Calculated properties

bilayer of H-WSeTe (Se-W-Te from the bottom) on H-WSeTe (Te-W-Se from the bottom) sliding from AbA BcB to AbA CaC stacking, sites labeled bottom to top, uppercase for anions and lowercase for cations by LDA (remark: not checked against measurements) → energy of a shear domain wall (Frenkel-Kontorova model) 1.102 eV/nm, energy of a tensile domain wall (Frenkel-Kontorova model) 1.697 eV/nm, width of a tensile domain wall (Frenkel-Kontorova model) 5.49 nm